DFT results

| compound | system | method | remark | transition level above valence band of amorphous Al2O3 (+1/0) [eV] | transition level below conduction band of amorphous Al2O3 (+1/0) [eV] | transition level above valence band of amorphous SiO2 (+1/0) [eV] | transition level below conduction band of amorphous SiO2 (+1/0) [eV] |
|---|---|---|---|---|---|---|---|
| Al-site Si near the a-Al2O3/a-SiO2 interface | 1.7 Å into the amorphous Al2O3 from interface 2, at a site bonded to 4 O | HSE06 | one site in one model; a metastable level; the glass itself may hold the carrier; includes a wider rearrangement of the stack; not converged with the cell's size; this method missed its lab check | 5.22 | 0.22 | 5.70 | 1.77 |